First-principles data

| Compound | Symmetry | Case | Method | Remark | Bulk modulus K [GPa] | experimental value |
|---|---|---|---|---|---|---|
| AlGaSe3 | R3c, rhombohedral | - | MACE-MPA-0 (machine-learned potential) | - | 63 | - |
| AgSrAs | P63/mmc, hexagonal | - | MACE-MPA-0 (machine-learned potential) | - | 48 | - |
| Si4Ge5C | R3m, rhombohedral | - | GFN1-xTB (tight binding) | - | 94 | - |
| AlCd7 | P4/mmm, tetragonal | - | PBE | - | 59 | - |
| GeSi3 | P-4m2, tetragonal | - | PBE | - | 81 | - |
| Al3PAs2 | P3m1 | on the lattice of Ga3PAs2 | PET-OMAD-S (machine-learned potential) | - | 76 | - |
| Ta2LiAgS6 | Cmmm, orthorhombic | - | MACE-MPA-0 (machine-learned potential) | - | 79 | - |
| Cr4CN3 | Pm-3m, cubic | - | MACE-MPA-0 (machine-learned potential) | not the ground state | 215 | - |
| Cu3Au-type SnPt3 | - | - | r2SCAN | - | 225 | - |
| FeCoPd | I4mm | - | EAM (force field) | - | 165 | - |
| Ga3NAs2 | I-4m2, tetragonal | - | PBE | - | 80 | - |
| Ti3Mo2N5 | I4/mmm, tetragonal | - | MACE-MPA-0 (machine-learned potential) | - | 295 | - |
| Li9Ge4 | P63/mmc, hexagonal | - | PBE | - | 34 | - |
| PbSi5Ge6 | P3m1 | - | PET-MAD-S 1.6 (machine-learned potential) | - | 70 | - |
| ZB InAs | - | - | PET-OMat-S (machine-learned potential) | - | 49 | bulk modulus = 60 GPa (zincblende) |
| Ga2FeNiSm | I-4m2, tetragonal | - | MACE-MPA-0 (machine-learned potential) | not the ground state | 74 | - |